Simulation summary

According to DFT-r2SCAN, Pd2Si (palladium silicide) (#194) (on the lattice of Co2Si) has an average DOS within approximately ±0.2 eV of the Fermi level of 0.290 states/eV per atom.

According to DFT-r2SCAN, Mg2Ni3Pt3 (#47) (on the lattice of Pt3Ni3Zn2) has a polycrystalline longitudinal sound velocity of 5.042 km/s, a transverse acoustic velocity v_T in polycrystalline form of 2.624 km/s and a θ_D from elastic constants of 371.2 K.

According to DFT-PBEsol, VMnIrNi (Pmmm) (remark: doubtful) has a mean atomic volume of 12.0 Å3/atom.

According to DFT-PBEsol, LuMg2La (Fm-3m) has a lattice parameter a of 7.588 angstrom, a theoretical density of 5.510 g/cm³ and a mean distance to the closest neighbouring atom of 3.286 angstrom.

According to DFT-PBEsol, Ga2AlPd3Gd3 (#38) (on the lattice of Gd3Ni3AlGa2) has an average DOS within approximately ±0.2 eV of the Fermi level of 0.706 states/eV per atom, a spin polarisation in the vicinity of the Fermi level of -4.27 % and a maximum local spin moment of 6.803 μ_B.

According to HSE06+BSE, K4F3Br (#47) has a ground-state direct-exciton binding energy of 1.159 eV, a lowest dipole-allowed exciton energy of 4.671 eV and a refractive index n at 589 nm with electron-hole interaction of 1.597.

According to DFT-HSE06, CdZnHgBeS4 (#8) has a theoretical density of 5.114 g/cm³, a mean distance to the closest neighbouring atom of 2.281 angstrom, a lattice parameter a of 12.85 angstrom, a unit-cell edge length b of 3.848 angstrom, a c lattice constant of 6.849 angstrom and a ∠(a, c) of the conventional cell of 98.76 degrees.

According to LAK, CrTa3Zr2 (#166) (+2.4% uniaxial strain along [1-100]) has a power reflection coefficient at 589 nm of 57.00 %, an index of refraction at 589 nm of 3.600, a k (589 nm) of 3.511, an index of refraction at 193 nm of 1.452 and a k (193 nm) of 2.537.

At the DFT-PBEsol level, Fe9PdPt2 (#123) (-0.5% uniaxial strain along [001]) shows a mean atomic volume of 12.4 Å3/atom.

According to DFT-HSE06, Sn2MnO2Cl2 (#12) (spins up-up-down) has a maximum local spin moment of 4.545 μ_B and an energy relative to the solution from a ferromagnetic initial guess of -7.809 meV per Mn atom.

According to DFT-r2SCAN, Zn6S2SeTe3 (P3m1) has a formation enthalpy of -0.69 eV per atom.

According to rVV10, SnNbMo2S8 (#38) has an average DOS within approximately ±0.4 eV of the Fermi level of 0.463 states/eV per atom.

At the BEEF-vdW level, CO (carbon monoxide) (#62) (remark: doubtful) shows a harmonic average of the effective mass of holes over crystal directions of 6.159 m_e.

According to DFT-PBEsol, Pd3S (#63) has a mean atomic volume of 15.2 Å3/atom.

At the DFT-r2SCAN level, AgSbS (#62) shows a mean atomic volume of 27.1 Å3/atom.

According to OFR2, ordered Zr0.5Ti0.5PtSi (#160) has an electron effective mass of 0.48 m_e.

At the DFT (LDA) level, PdPt2IrSi4 (#6) (-1.6% uniaxial strain along [001]) shows a calculated bandgap energy of 0.00 eV.

At the DFT-PBEsol level, MgS (magnesium sulphide) (#186) shows an electron effective mass of 0.25 m_e.

At the HISS level, ordered Ta0.5Nb0.5Ru2 (#164) shows a calculated bandgap energy of 0.00 eV.

According to DFT-HSE06, Na2HCl (#123) has a formation enthalpy of -1.00 eV per atom.

At the MACE-MPA-0+D3(BJ) (machine-learned potential) level, ZrLi2Br6 (#162) shows a formation enthalpy of -1.77 eV per atom.

According to DFT-r2SCAN, Ca2ZnO3 (P-3m1) has an electron effective mass of 0.40 m_e.

According to rSCAN, Ir2FeGe (#225) (remark: doubtful: it includes the strain energy of another functional's geometry) has a formation enthalpy of -0.05 eV per atom.

According to DFT-HSE06, SnSeTe (#12) (+1% biaxial strain in the (100) plane, other dimensions held) (remark: doubtful: the average over energy may be far from the value at the Fermi level itself, and can even change the other way) has an average DOS within approximately ±0.2 eV of the Fermi level of 0.299 states/eV per atom.